First-principles data

Crystal	Symmetry	System	Functional	Remark	Result
amorphous Si3N4 with 4.3 NH2 and 4.3 NH per nm²	-	bis(acetylacetonato)dioxomolybdenum adsorbed on a full inhibitor layer of acetylacetone (enol) (bound by Hacac + NH2* → C5H7O2* + NH3; 3.4 per nm²), 1.16 nm² cell, gas at 10 Pa	transition-state theory on optB88-vdW//r2SCAN+rVV10	not checked against measurements; crowded by its periodic images; one patch of a glass that a learned potential made; the slab has a lower form; with estimated vibrations	log10(equilibrium coverage) of the molecularly adsorbed species at 250 °C, as a fraction of sites and with reactions neglected -2.7
MoCp(CO)2(NO) adsorbed on Mo(110) precovered with 9.1 NH per nm²	-	lateral cell area: 1.75 nm²	rev-vdW-DF2	-	net adsorbate charge (Bader partitioning of the electron density) -2.86 e; ΔΦ (after minus before adsorption) 0.08 eV; highest harmonic vibrational frequency of the adsorbate 3156 cm-1
amorphous SiO2 surface model (OH coverage = 4.1 nm⁻²)	-	band of the umbrella of CH3 bonded to Si (2 modes per cell) at the reacting site after the step O-H* + SiMe3Cl → O-SiMe2Cl* + CH4, A_cell = 1.5 nm²	r2SCAN+rVV10	such values missed their lab check in r2SCAN+rVV10; one small patch, and a learned potential made the glass; the product may have lower forms	harmonic band position averaged over modes with intensities as weights 1278 cm-1; vibrational wavenumber in the harmonic approximation with hydrogen exchanged for deuterium 1019 cm-1
CH2NH on the silicon-terminated PtSi(011) surface, Miller index referred to axes b < a < c	-	-	r2SCAN+rVV10//rev-vdW-DF2	the same calculation in rev-vdW-DF2 missed its lab check on binding energies	ΔG of adsorption at 200 °C and a pressure of 10 Pa, harmonic adsorbate model -1.04 eV; ΔG of adsorption at 300 °C and a pressure of 10 Pa, harmonic adsorbate model -0.78 eV; ΔG of adsorption at 400 °C and a pressure of 10 Pa, harmonic adsorbate model -0.52 eV
slab model of the orthorhombic Pca21 ZrO2 (011) surface (free-standing, 8 cation layers)	-	polar c axis, 1 × (3 O → 2 N) per 38 Å² cell on each surface	PBEsol on r2SCAN+rVV10 geometries	not checked against measurements; it may have no barrier to the lower form; only metastable	vacuum level step across the film (positive-polarization side minus negative-polarization side) -0.88 eV
reaction MoO(NH2)(g) + e⁻ → Mo(NH2)(g) + O⁻(g)	-	-	PBE0-D3(BJ)//ωB97X-D3(BJ)	not checked against measurements; a structure keeps a stray imaginary mode	0 K thermochemical limit for the reaction 4.95 eV
phosphorus at the coincidence-lattice interface of iridium (111) with the nitrogen-terminated (111) face of TiN	-	one impurity atom per 1.02 nm², near-coincidence match of 16:13 surface cells, in-plane rotation 13.9°, misfit accommodated by straining TiN 0.8% and 0.8%	r2SCAN	not checked against measurements; an idealized interface, with no sites tried inside the TiN	surface segregation energy E_seg^surf relative to substitution in bulk Ir, solute on the TiN fracture surface (negative if bound) -2.67 eV
amorphous multicomponent oxide with In, Ga and Zn cations in a mole ratio of 1:3:2	-	Zn atom (bonded to 4 O at 1.93 to 2.03 Å), pristine, quenched model 5	LAK on r2SCAN geometries	such values missed their lab check; a learned potential made the glass	zinc-67 quadrupolar coupling C_Q 18.6 MHz
otherwise H-covered Si(110)	-	reaction AsH2* + H* → AsH* + H2(g) (elimination from an adsorbed fragment; the group's H leaves with the other site's H) at two bonded surface atoms (Si-AsH2 and Si-H), 1.25 nm² cell	HSE06-D3(BJ)//r2SCAN+rVV10	not checked against measurements; a spin crossing wasn't calculated	energy barrier 2.11 eV; overall energy barrier including desorption (largest rise from any state to a subsequent one) 2.11 eV
Si-Si scission by H2O(l) (Si model cluster: Si(OH)3-SiH3)	-	1 further explicit water, in pure water, associative path	LC-ωPBE-D3(BJ)/SMD//B3LYP-D4	this method missed its lab check; in ωB97M-V/SMD it lies below a neighboring minimum, so is no barrier from that side	G_rel of the 1st TS (forming Si–O bond, 25 °C, zero at separated reactants) 70.6 kJ mol⁻¹
monoclinic HfO2	No. 14	substitutional Te on the O site (TeO), at the O site with 4 Hf neighbors (average distance 2.20 Å), spin moment 0 μB in the +4 charge state and 1 μB in the +3 charge state	r2SCAN	it has rearranged away from the named sites; one charge is never the lowest (negative U); an unsure charge correction; such values missed their lab check	emission FWHM at 0 K for electron capture in charge state +4 0.51 eV
reaction ScCp2Cl* + H* → ScCp2* + HCl* on Al/Sc-terminated Al3Sc(111)	-	-	harmonic transition-state theory on r2SCAN+rVV10//rev-vdW-DF2	the same calculation in rev-vdW-DF2 missed its lab check on barriers; probably too high; no saddle, and the path may rise further	log10 of the forward rate constant in s⁻¹ at 200 °C, per site at unit coverages -8.0; log10 of the forward rate constant in s⁻¹ at 300 °C, per site at unit coverages -4.0; log10 of the forward rate constant in s⁻¹ at 400 °C, per site at unit coverages -1.2; common logarithm of the rate constant of the back reaction in s⁻¹ per site, at 300 °C and unit coverages 11.1
intermediate in the gas-phase ligand-exchange reaction WOCl4 + Al(CH3)3 → WO(CH3)Cl3 + Al(CH3)2Cl	-	total spin 0, having both the existing and the new bonds	ωB97M-V//ωB97X-D3(BJ)	not checked against measurements	H_rel (298 K, separated reactants as zero) -42.8 kJ mol⁻¹
gas-phase reaction ZnF2 + H2O → ZnF(OH) + HF	-	-	CCSD(T)//PBE0-D3(BJ)	not checked against measurements	ΔrH(298 K) 19.6 kJ mol⁻¹
2H-stacked MoSe2 (P63/mmc) in which vanadium substitutes for 2% of the molybdenum atoms (impurity density 3.2×10²⁰ cm⁻³)	-	bulk layered material, ordered neutral dopants, lattice constants fixed at pristine r2SCAN+rVV10 values, SOC neglected	r2SCAN on r2SCAN+rVV10 geometries	not checked against measurements	hole Fermi energy (Ev − EF) with the acceptors replaced by host atoms and their holes compensated by jellium 0.179 eV
organosilicate glass (SiCOH) with one methyl group to three Si (modelled as Si30C10O55H30)	-	one CO2 molecule	r2SCAN+rVV10	not checked against measurements; the glass is a bond-switching model	median lowest-site insertion energy E_ins (5 cells, free-gas reference, negative = bound) -0.42 eV; zero-point-corrected solution energy at the lowest-energy site (gas-phase reference, negative when bound, median over 5 cells) -0.41 eV
zinc-blende InP	F-43m	B on P's site	DD-RSH-CAM	-	emission FWHM at 300 K for electron capture in charge state -1 0.26 eV
bare TiN(100)	-	reaction Mo(cht)(CO)3 → C10H7MoO3* + H* (by C-H scission, on the surface's metal atoms; Mo(cht)(CO)3 = tricarbonyl(cycloheptatriene)molybdenum) at a full inhibitor layer of butylphosphonic acid (bound by BuPO3H2 → PC4H10O3* + ½ H2; 5.6 per nm²), less one molecule per cell,, 1.78 nm² cell	rev-vdW-DF2//r2SCAN+rVV10	not checked against measurements; from a constrained structure, not a true saddle; its electronic state is in doubt	activation energy from the adsorbed state 4.64 eV
pristine Ru(0001)	-	surface Ru atom (bonded to 9 Ru, and to Zn of the adsorbate; level with the adsorbate-free surface's top heavy atom; one of 3 alike) beside the adsorbed product of the step ZnEt* → Zn* + Et* (earlier: ZnEt2 dissociates at its bond to Et), coverage 0.99 × 10¹⁴ cm⁻²	r2SCAN ΔSCF on r2SCAN+rVV10 geometries	its lab check passed, but had no case like this; the product may have lower forms	ruthenium 3d5/2 electron binding energy below the Fermi level after calibration against a single experimental peak 279.60 eV; Ru 3d5/2 chemical shift referenced to the substrate's own Ru 3d5/2 line -0.40 eV; initial-state Ru 3d5/2 chemical shift referenced to the substrate signal -0.33 eV; core-hole screening contribution to the Ru 3d5/2 BE shift relative to the substrate signal -0.07 eV
bixbyite In2O3	Ia-3	Cl on O's site, charge +1, no free-carrier scattering, 1e20 defects/cm³	r2SCAN + T-matrix and Boltzmann transport	this method missed its lab check on dopants that give free carriers; the defect's scattering is probably a little low	loss of lattice thermal conductivity (LTC) at 300 K 11 %; 1/κ_defective − 1/κ_pristine at 300 K 8.8 m K/kW
CHCHC(CHC)CHC* → CCHC(CHC)CHC* + H* on Co(0001)	-	-	harmonic transition-state theory on r2SCAN+rVV10//rev-vdW-DF2	the same calculation in rev-vdW-DF2 missed its lab check on barriers; its magnetic state may differ from rev-vdW-DF2's	base-10 logarithm of the forward reaction rate constant in s⁻¹ at 200 °C 6.3; base-10 logarithm of the forward reaction rate constant in s⁻¹ at 300 °C 7.5; base-10 logarithm of the forward reaction rate constant in s⁻¹ at 400 °C 8.4; common logarithm of the rate constant of the back reaction in s⁻¹ per site, at 300 °C and unit coverages 8.5
monoclinic AuAl	No. 11	vacancy on the Au sublattice (VAu), beta = 92°	PBEsol	the same calculation in r2SCAN missed its lab check on diffusion in compounds; a lower path may exist	migration barrier along b 0.83 eV; activation energy for diffusion along b (formation + migration), stoichiometric crystal at 300 °C 1.74 eV
the reaction SiF2CH3* → SiFCH3* + F* on Si-terminated TaSi2(10-12)	-	-	rev-vdW-DF2	the saddle has no imaginary mode on a rigid slab	TS Si···F distance (bond cleavage) 2.14 angstrom; net adsorbate charge at the transition state from Bader analysis -0.70 e; zero-point vibrational energy correction to the forward reaction barrier -0.03 eV
gas-phase ligand exchange between Ta(CH3)3Cl2 and AlH3 to form TaH(CH3)3Cl and AlH2Cl	-	-	ωB97X-D3(BJ)	-	bond length r(Ta–Cl) (reactant 1, reacting bond) 2.33 angstrom; Mayer's bond order for the reacting tantalum-chlorine bond in the first-listed reactant 1.11; Hirshfeld stockholder charge of the first reactant's tantalum atom 0.68 e; length of the reacting Al–H bond in the second reactant 1.59 angstrom; MBO(Al–H) for the reacting bond in the second reactant 0.95; Hirshfeld partial charge on the Al atom of the second reactant 0.49 e